First-principles data

Crystal & Case & Method & Remark & Adsorbate–surface F–Al bond length [angstrom] & Vertical offset Δz from the highest non-H atom of the pre-adsorption surface [angstrom] \\
\hline
bare AlN(10-10) & F atom (bonded to Al of the surface) of reacted hexafluoroacetylacetone (enol) (split into C5H2F5O2 (on Al and N) and F (on Al)), coverage 1.08 per nm² & r2SCAN+rVV10 & other products may be lower & 1.68 & 1.7 \\